Computed values

hybrid DFT (HSE06) predicts that an arsenic-on-gallium antisite in cubic gallium arsenide (most stable geometry for each charge state) has an isotropic principal value of the elastic dipole (positive if it expands the crystal) (charge 0) of 4.9 eV.